r2SCAN meta-GGA run on cubic BiPtSe (space group P213, #198) finished: share of Se p in the states at the Fermi level = 33 %
r2SCAN+rVV10 run on NiTa2Se7 (space group C2/m) finished: share of Se p in the states at the Fermi level = 51 %
r2SCAN meta-GGA run on monoclinic Na5Mg3Mn2Se10 (space group C2/m, #12) finished: share of Se p in the states at the Fermi level = 95 %
r2SCAN meta-GGA run on monoclinic Na2MgMnSe4 (space group P21/m, #11) finished: share of Se p in the states at the Fermi level = 80 %
r2SCAN+rVV10 run on monoclinic PdNb2Se6 (space group C2/m, #12) finished: share of Se p in the states at the Fermi level = 25 %
GGA-PBEsol run on trigonal BiPt3Se5 (space group P31c, #159) finished: share of Se p in the states at the Fermi level = 62 %